Computed values

Compound & Symmetry & Method & Result \\
\hline
C2H8B2F6LiNO & Cmcm & r2SCAN+rVV10 & mean Bader basin volume V_Bader of F 14.6 Å3 \\
orthorhombic SnAl₃Au₄ & Pmm2 & r2SCAN meta-GGA & mean Bader basin volume V_Bader of Au 25.5 Å3; mean Bader basin volume V_Bader of Al 8.5 Å3; mean Bader basin volume V_Bader of Sn 18.1 Å3 \\
tetragonal Ga₄Y₃La & P4/mmm & r2SCAN meta-GGA & mean Bader basin volume V_Bader of La 23.9 Å3; mean Bader basin volume V_Bader of Y 17.6 Å3; mean Bader basin volume V_Bader of Ga 28.4 Å3 \\
tetragonal Co₄ZrSc₅ & P4/mmm & r2SCAN meta-GGA & mean Bader basin volume V_Bader of Sc 11.5 Å3; mean Bader basin volume V_Bader of Zr 29.5 Å3; mean Bader basin volume V_Bader of Co 21.3 Å3 \\
orthorhombic lead(II) sulfide & Cmcm & r2SCAN+rVV10 & mean Bader basin volume V_Bader of Pb 24.3 Å3; mean Bader basin volume V_Bader of S 27.3 Å3 \\
K2SrMgSb2 & Pmc21 & r2SCAN+rVV10 & mean Bader basin volume V_Bader of K 23.7 Å3; mean Bader basin volume V_Bader of Sr 21.7 Å3; mean Bader basin volume V_Bader of Mg 8.9 Å3; mean Bader basin volume V_Bader of Sb 60.9 Å3 \\
trigonal CsFeSe₂O₈ & P-3m1 & r2SCAN+U & mean Bader basin volume V_Bader of Cs 36.2 Å3; mean Bader basin volume V_Bader of Fe 7.4 Å3; mean Bader basin volume V_Bader of Se 8.4 Å3; mean Bader basin volume V_Bader of O 17.1 Å3 \\
monoclinic RuAg₃F₇ & Cm & r2SCAN meta-GGA & mean Bader basin volume V_Bader of Ag 18.7 Å3; mean Bader basin volume V_Bader of Ru 10.8 Å3; mean Bader basin volume V_Bader of F 12.1 Å3 \\